Computed values

| Compound | Space group | Case | Method | Remark | Result |
|---|---|---|---|---|---|
| copper interstitial in hydrogenated SiCN glass, 21 at.% hydrogen | - | charge state q = -1, electron chemical potential at midgap, average over the cells' most stable sites | r²SCAN+rVV10 on r²SCAN geometries | not checked against measurements; the glass is a bond-switching model; the guest binds to a flaw of the glass in some cells; the glass settled further in some cells | solution energy (against bulk Cu) 0.79 eV; solution energy (against a free Cu atom) -3.34 eV |
| an extra K atom in amorphous Ga2O3 | - | charge +1, Fermi level at mid-gap, mean over cells' lowest sites | r²SCAN+rVV10 on r²SCAN geometries | not checked against measurements; a learned potential made the glass | solution energy (against bulk K) -3.40 eV; solution energy (against a free K atom) -4.32 eV |
| MoSi2 | I4/mmm | W on Mo's site | r2SCAN | not checked against measurements; may not be converged with the cell's size | solution energy (against bulk W and bulk Mo) 0.47 eV |
| extra aluminum atom in amorphous SiO2 with an OH content of one group per six Si atoms | - | charge state q = +3, electron chemical potential at midgap, average over the cells' most stable sites | PBEsol on r²SCAN geometries | not checked against measurements; the glass is a bond-switching model; the glass settled further in some cells | solution energy (against bulk Al) 3.12 eV; solution energy (against a free Al atom) -0.69 eV |
| excess Zn atom in non-crystalline LaAlO3 | - | total cell charge 0, mean over cells of the lowest-energy site | PBEsol on r²SCAN geometries | not checked against measurements; a learned potential made the glass | solution energy (against bulk Zn) 1.59 eV; solution energy (against a free Zn atom) 0.01 eV |
| phosphosilicate glass with one P to eight Si (modelled as Si32P4O74) | - | one Xe atom, at one cell's lowest site, centred 3.23 Å from the nearest atom of the undisturbed glass, closest contact Xe to O 3.30 Å | r²SCAN on r²SCAN+rVV10 geometries | not checked against measurements; the glass is a bond-switching model | solution energy (from the free gas, negative if bound) 0.09 eV |
| tantalum disilicide (TaSi2) | P6222, no. 180 | Mo on the Si site | PBEsol on r²SCAN geometries | not checked against measurements | solution energy (against bulk Mo and bulk Si) 2.46 eV |
| excess K atom in non-crystalline Nb2O5 | - | charge state q = +1, electron chemical potential at midgap, average over the cells' most stable sites | r2SCAN | not checked against measurements; a learned potential made the glass | solution energy (against bulk K) -3.80 eV; solution energy (against a free K atom) -4.65 eV |
| molybdenum mononitride (MoN) | Pnma, no. 62 | Ni interstitial defect | PBEsol on r²SCAN geometries | not checked against measurements; the perfect host can distort, which makes this less sure | solution energy (against bulk Ni) 4.34 eV |
| hydrogenated amorphous silicon nitride (SiN:H) with 20% H (modelled as Si44N62H26) | - | one Ne atom, at one cell's lowest site, centred 2.94 Å from the nearest atom of the undisturbed glass, closest contact Ne to H 2.94 Å | PBE0-D3(BJ) on r²SCAN+rVV10 geometries | not checked against measurements; the glass is a bond-switching model | solution energy (from the free gas, negative if bound) -0.10 eV |
| tantalum nitride (TaN) | P-6m2, no. 187 | Al on the Ta site, Δμi ≤ 0 and vacancy E_f ≥ 0 as the only bounds on the rich limits, no limits from other compounds | optB86b-vdW on r²SCAN geometries | not checked against measurements | solution energy (Ta-rich, Al from bulk Al) 2.49 eV; solution energy (N-rich, Al from bulk Al) -0.18 eV |
| low-density amorphous form of SiO2 | - | one Xe atom, most favorable site in one cell, center to nearest glass atom 3.59 Å before insertion, shortest contact after insertion 3.61 Å for Xe–O | rev-vdW-DF2 on r²SCAN+rVV10 geometries | not checked against measurements; the glass is a bond-switching model | solution energy (from the free gas, negative if bound) -0.36 eV |
| titanium diboride (TiB2) | P6/mmm, no. 191 | Al on the Ti site, Δμi ≤ 0 and vacancy E_f ≥ 0 as the only bounds on the rich limits, no limits from other compounds | RPBE on r²SCAN geometries | not checked against measurements; may not be converged with the cell's size | solution energy (Ti-rich, Al from bulk Al) 3.26 eV; solution energy (B-rich, Al from bulk Al) 0.15 eV |
| tantalum hemicarbide (Ta2C) | P-3m1, no. 164 | Ag interstitial defect | optB86b-vdW on r²SCAN geometries | not checked against measurements; a lower, disordered structure isn't counted | solution energy (against bulk Ag) 8.06 eV |
| ruthenium aluminide (RuAl) | Pm-3m, no. 221 | Ta on the Al site | PBEsol on r²SCAN geometries | not checked against measurements | solution energy (against bulk Ta and bulk Al) -0.44 eV |
| tungsten mononitride (WN) | Pm-3m, no. 221 | Al on the N site, Δμi ≤ 0 and vacancy E_f ≥ 0 as the only bounds on the rich limits, no limits from other compounds | r2SCAN | not checked against measurements | solution energy (W-rich, Al from bulk Al) 0.19 eV; solution energy (N-rich, Al from bulk Al) 1.15 eV |
| ZrN | Fm-3m | C trapped at a vacancy of Zr, C next to 1 N, host N displaced off the lattice sites, including the vacancy's formation, C taken from CH4 with release of H2, removed Zr referred to the pure element | r²SCAN+rVV10 on rescaled r²SCAN geometries | not checked against measurements | solution energy (without zero-point energy) 7.04 eV; solution energy (with zero-point energy from r2SCAN) 6.52 eV |
| excess Au atom in non-crystalline Ru37Ta37N26 | - | relaxed from the largest voids, site-averaged | PBEsol on r²SCAN geometries | not checked against measurements; a learned potential made the glass | solution energy (against bulk Au) 1.24 eV |
| a-SiCN:H with 39 at.% H (modeled as Si36N22C28H54) | - | one NH3 molecule, most favorable site in one cell, center to nearest glass atom 2 Å before insertion, shortest contact after insertion 1.91 Å for N–H | r²SCAN on r²SCAN+rVV10 geometries | not checked against measurements; the glass is a bond-switching model | solution energy (from the free gas, negative if bound) -0.35 eV |
| titanium trialuminide (TiAl3) | I4/mmm, no. 139 | Cu on the Ti site | optB86b-vdW on r²SCAN geometries | not checked against measurements | solution energy (against bulk Cu and bulk Ti) 1.97 eV |
| trinickel silicide (Ni3Si) | Pm-3m, no. 221 | boron trapped by the silicon vacancy, vacancy creation plus B insertion beside 12 Ni, B2H6 dissociating to supply B and give off H2, removed Si at the pure element's chemical potential | r²SCAN+rVV10 on rescaled r²SCAN geometries | not checked against measurements | solution energy (without zero-point energy) 2.52 eV; solution energy (with zero-point energy from r2SCAN) 2.11 eV |
| trimolybdenum silicide (Mo3Si) | Pm-3n, no. 223 | oxygen trapped by the molybdenum vacancy, O neighboring 1 Si and 2 Mo, vacancy creation included, reference states: O2(g) for added O, elemental molybdenum for removed Mo | PBEsol on rescaled r²SCAN geometries | not checked against measurements | solution energy (without zero-point energy) 0.77 eV; solution energy (with zero-point energy from r2SCAN) 0.80 eV |
| amorphous hydrogenated silicon carbide (a-SiC:H) containing 42 at.% hydrogen (Si40C44H60 model) | - | one NO molecule, most favorable site in one cell, center to nearest glass atom 2.18 Å before insertion, shortest contact after insertion 1.96 Å for O–H | rev-vdW-DF2 on r²SCAN+rVV10 geometries | not checked against measurements; the glass is a bond-switching model; the search can miss sites where the gas takes an electron or reacts | solution energy (from the free gas, negative if bound) 0.03 eV |
| rhodium (Rh) | Fm-3m, no. 225 | C interstitial defect, lowest-energy site, C coordinated by 6 Rh, relative to C in diamond | r2SCAN | this method missed its lab check on heats of solution | solution energy (without zero-point energy) 0.98 eV |